* I substituting for one Rh atom 0.7 Å beneath the stepped Rh(211) surface, structural relaxation displaces iodine from the site: BEEF-vdW on rescaled rev-vdW-DF2 geometries (remark: the same calculation in rev-vdW-DF2 missed its lab check on pure metals; metastable, as the impurity lies lower away from the site) substitution energy (I taken from gaseous HI minus ½ H2, Rh returned to solid Rh) -1.04 eV, segregation energy (from the like site 4.5 Å deep, negative if this site is favored) -3.41 eV
* Ag substituting for one Ir atom 4.6 Å beneath the stepped Ir(211) surface: rev-vdW-DF2 (remark: this method missed its lab check on pure metals) substitution energy (Ag taken from solid Ag, Ir returned to solid Ir) 1.55 eV
* one antimony atom incorporated on the platinum sublattice of PtSi at 1.0 Å below the silicon-terminated (011) face, axis convention b < a < c, Sb relaxes away from the substitutional site: r2SCAN+rVV10 on rescaled rev-vdW-DF2 geometries (remark: the same calculation in rev-vdW-DF2 missed its lab check on pure metals) substitution energy (Sb taken from gaseous SbH3 minus 3/2 H2, Pt returned to solid Pt) -0.02 eV
* one tungsten atom incorporated on the nickel sublattice of NiSi2 at 0.7 Å below the silicon-terminated (111) face: RPBE on rescaled rev-vdW-DF2 geometries (remark: the same calculation in rev-vdW-DF2 missed its lab check on pure metals) substitution energy (W taken from solid W, Ni returned to ferromagnetic solid Ni) 2.00 eV, segregation energy (from the like site 3.8 Å deep, negative if this site is favored) -0.25 eV
* Ag at an W site in a-WN, average over sites: RPBE on r2SCAN geometries (remark: not checked against measurements; a learned potential made the glass) substitution energy (against bulk Ag and bulk W) 2.05 eV
* one silver atom incorporated on the niobium sublattice of NbSi2 at 1.2 Å below the silicon-terminated (10-12) face: rev-vdW-DF2 (remark: this method missed its lab check on pure metals) substitution energy (Ag taken from solid Ag, Nb returned to solid Nb) 1.86 eV, segregation energy (from the like site 4.1 Å deep, negative if this site is favored) -1.64 eV
* Mg in place of one Mo atom 2.3 Å below the stepped Mo(321) surface: BEEF-vdW on rescaled rev-vdW-DF2 geometries (remark: the same calculation in rev-vdW-DF2 missed its lab check on pure metals) substitution energy (Mg taken from solid Mg, Mo returned to solid Mo) 0.86 eV, segregation energy (from the like site 4.0 Å deep, negative if this site is favored) 0.08 eV
* one W atom filling a single Si vacancy 4.9 Å beneath the Ni/Si-terminated (111) facet of NiSi, shortest axis b, longest axis c: r2SCAN+rVV10 on rescaled rev-vdW-DF2 geometries (remark: the same calculation in rev-vdW-DF2 missed its lab check on pure metals) substitution energy (W taken from solid W, Si returned to solid Si) 3.14 eV
* single N-for-Cu substitution in the uppermost atomic plane of Cu(100), structural relaxation displaces nitrogen from the site: r2SCAN+rVV10 on rescaled rev-vdW-DF2 geometries (remark: the same calculation in rev-vdW-DF2 missed its lab check on pure metals) substitution energy (N taken from gaseous NH3 minus 3/2 H2, Cu returned to solid Cu) 2.21 eV, segregation energy (from the like site 5.4 Å deep, negative if this site is favored) -1.50 eV
* Sn_Co defect 3.0 Å beneath the Co/Si-terminated (100) surface of CoSi: rev-vdW-DF2 (remark: this method missed its lab check on pure metals; the clean slab may be magnetic; metastable, as a structure with a displaced host atom lies over 1 eV lower) substitution energy (Sn taken from solid α-Sn, Co returned to ferromagnetic solid Co) 3.94 eV
* N in place of one Ta atom 4.2 Å below the Si-terminated TaSi2(10-12) surface, N relaxes off the site: BEEF-vdW on rescaled rev-vdW-DF2 geometries (remark: the same calculation in rev-vdW-DF2 missed its lab check on pure metals) substitution energy (N taken from gaseous NH3 minus 3/2 H2, Ta returned to solid Ta) 5.15 eV
* H in place of one Ru atom 1.3 Å below the Al-terminated RuAl(100) surface, H sits at the side of the vacancy, whose formation is included: RPBE on rescaled rev-vdW-DF2 geometries (remark: the same calculation in rev-vdW-DF2 missed its lab check on pure metals) substitution energy (H taken from gaseous ½ H2, Ru returned to solid Ru) 1.53 eV, segregation energy (from the like site 4.3 Å deep, negative if this site is favored) 0.04 eV
* Al-terminated γ-TiAl(110) surface with one topmost-layer Al atom replaced by C, carbon sits off-site in the relaxed structure, indices in the four-atom cell basis: RPBE on rescaled rev-vdW-DF2 geometries (remark: the same calculation in rev-vdW-DF2 missed its lab check on pure metals) substitution energy (C taken from gaseous CH4 minus 2 H2, Al returned to solid Al) 2.65 eV, segregation energy (from the like site 5.5 Å deep, negative if this site is favored) -0.73 eV
* substitutional Cl on the Si site 4.5 Å below the Mo/Si-terminated (110) surface of tetragonal MoSi2: rev-vdW-DF2 (remark: this method missed its lab check on pure metals) substitution energy (Cl taken from gaseous HCl minus ½ H2, Si returned to solid Si) 3.70 eV
* substitutional Mo at a site 4.4 Å below the W(110) surface: RPBE on rescaled rev-vdW-DF2 geometries (remark: the same calculation in rev-vdW-DF2 missed its lab check on pure metals) substitution energy (Mo taken from solid Mo, W returned to solid W) -0.03 eV
* one fluorine atom incorporated on the cobalt sublattice of CoSi2 at 3.8 Å below the silicon-terminated (111) face, structural relaxation displaces fluorine from the site: BEEF-vdW on rescaled rev-vdW-DF2 geometries (remark: the same calculation in rev-vdW-DF2 missed its lab check on pure metals; the thin clean slab is slightly more stable with its upper planes slid) substitution energy (F taken from gaseous HF minus ½ H2, Co returned to ferromagnetic solid Co) 2.78 eV